DFT results

crystal, space group, case, method, remark, surface energy [J/m2], measured
LaZn₂(110) slab, #74, 7.9 Å film, DFT (PBEsol), -, 1.20, -
rock-salt BaSe(001) slab, -, 13.1 Å film, LDA (VWN), doubtful: it includes the strain energy of another functional's geometry, 0.40, -
FePtNi₂(110) slab, #47, 8.3 Å film, vdW-DF-cx, doubtful: it includes the strain energy of another functional's geometry, 2.46, -
cubic GaP(110) slab, -, 7.8 Å film, DFT (PBE), -, 0.73, "surface energy 1.9 J/m² (zinc-blende, (110) face)"
GaAlNAs(112̄0) slab, #156, 3.5 Å film, MACE-MPA-0 (machine-learned potential), -, 0.36, -
fluorite-type LaH2, Fm-3m, "(110) surface, 5.9 Å film", DFT-LDA, doubtful: it includes the strain energy of another functional's geometry, 1.05, -
VF₂(001) slab, #136, 6.6 Å film, DFT (PBE), -, 0.93, -
NbNi2In, P4/mmm, "(110) surface, 6.6 Å film", PET-OMat-S (machine-learned potential), -, 1.31, -
fluorite-type CoSi2, Fm-3m, "(111) surface, 15.3 Å film", DFT (r2SCAN), -, 1.65, -
N-melilite (Y₂Si₃N₄O₃), -, "(100) surface, 11.4 Å film", DFT (PBEsol), -, 2.60, -
CuPt-ordered In₂PAs(112̄0) slab, -, 8.5 Å film, PBE+D3(BJ), doubtful: it includes the strain energy of another functional's geometry, 0.70, -
CaSnO₃(0001) slab, #148, 10.2 Å film, DFT (PBEsol), -, 0.85, -
Hf₂TiC₃(110) slab, #139, 6.8 Å film, PET-MAD-S 1.6 (machine-learned potential), -, 1.86, -
CoWP, Pnma, "(001) surface, 10.1 Å film", PET-OMAD-S (machine-learned potential), -, 2.61, -
IrSbS, Pmn21, "(100) surface, 5.8 Å film", DFT-LDA, -, 1.70, -
Fe₂PtNi(110) slab, #47, 8.5 Å film, DFT (PBEsol), -, 2.24, -
Rh3Al, P63/mmc, "(0001) surface, 4.3 Å film", DFT (r2SCAN), -, 2.01, -
orthorhombic tridymite (SiO2), C2221, "(110) surface, 4.4 Å film", MACE-MPA-0+D3(BJ) (machine-learned potential), -, 0.69, SiO2 (phase not stated): mean surface energy 0.287 J/m²
HfO₂(010) slab, #29, 10.1 Å film, DFT (PBE), -, 1.78, -
hexagonal GaN(101̄0) slab, -, 13.9 Å film, DFT (r2SCAN), doubtful: it includes the strain energy of another functional's geometry, 1.94, -
NiSi(010) slab, #59, 6.5 Å film, PET-OMat-S (machine-learned potential), -, 1.67, -
Hf₂Ge(101) slab, #140, 10.3 Å film, DFT (PBEsol), -, 2.19, -
ZrTiO₄(010) slab, #13, 11.0 Å film, rigid-ion Morse (force field), -, 2.83, -
SnGeSTe(010) slab, #8, 4.2 Å film, DFT (PBE), -, 0.15, -
VWSi4, C2/m, "(110) surface, 11.7 Å film", DFT (PBEsol), -, 2.54, -
RuIr(112̄0) slab, #187, 4.1 Å film, PET-MAD-S 1.6 (machine-learned potential), -, 3.15, -
Co, Fm-3m, "(110) surface, 7.4 Å film", CHGNet 0.3.0 (machine-learned potential), -, 1.70, "Co (Fm-3m): mean surface energy 2.282 J/m² (high temperature, near melting point)"
cuprostibite (Cu₂Sb), -, "(001) surface, 6.2 Å film", PBE+D3(BJ), doubtful: it includes the strain energy of another functional's geometry, 0.94, -
PtSi₂C₂Sn(010) slab, #44, 8.1 Å film, CHGNet 0.3.0 (machine-learned potential), -, 1.17, -
L21 Ru₂TiSn(110) slab, -, 6.6 Å film, DFT (PBEsol), -, 2.28, -
PdIr(101̄1) slab, #166, 4.7 Å film, RPBE, doubtful: it includes the strain energy of another functional's geometry, 1.96, -
LuNi₂Ge₂(100) slab, #139, 4.0 Å film, DFT (r2SCAN), -, 1.48, -